DFT results

Ag2CoF6 (P21/c) was studied in r2SCAN+U, where its dE_g/dP equals -29.0 meV/GPa, its computed band gap volume deformation potential equals 0.82 eV, its computed slope of the minimum direct gap vs. ln(V/V_0) equals 0.59 eV, its logarithmic derivative of the magnetic moment with respect to volume equals -0.05 and its bulk modulus B equals 28.5 GPa.
Within r2SCAN+rVV10, AgMgZn2Se4 (I-42m) is found to have a mean atomic volume of 24.0 Å³ per atom.
Ba3Ga2Si3 (Cmcm) was studied in r2SCAN, where its worst-axis resistivity scaling figure of merit ρ_0 × λ equals 145 ×10⁻¹⁶ Ω m².
Within r2SCAN+U, Rb2CuCl2F2 (I4/mmm) is found to have an EFG V_zz (F) of 9.68 ×10²¹ V/m² and a η of the EFG at F of 0.18.
Within r2SCAN, Y2GaSe (Cmcm) is found to have an Y 4d contribution to N(E_F) in states per eV per Y atom of 0.58, a Ga 4s contribution to N(E_F) in states per eV per Ga atom of 0.012, a Ga 4p contribution to N(E_F) in states per eV per Ga atom of 0.25 and a Se 4p contribution to N(E_F) in states per eV per Se atom of 0.049.
CsSbCl4F2 (P42/m) was studied in HSE06, where its computed band-gap energy equals 3.70 eV.
Within r2SCAN, Tl2Cd2UO6 (C2/m) is found to have a mean atomic volume of 17.4 Å³ per atom.
Within HSE06, Tl2Fe2USe4 (C2/m) is found to have a computed band-gap energy of 0.00 eV.